Simulation summary

At the r2SCAN+rVV10 level, ZnScGaO4 [#160] shows a crystallographic density Dx of 5.18 g/cm3, an energy relative to competing phases of 38 meV atom⁻¹ and an atomisation energy per atom of 5.54 eV per atom.

At the r2SCAN level, TbAg8Al4(3 1 0) surface [#139] shows a surface formation energy of 1.2 J/m2.